Calculated properties

| crystal | symmetry | case | method | E_surf [J m⁻²] |
|---|---|---|---|---|
| rhombohedral CaSrN | R3m, #160 | (0001) slab | r2SCAN meta-GGA | 0.5 |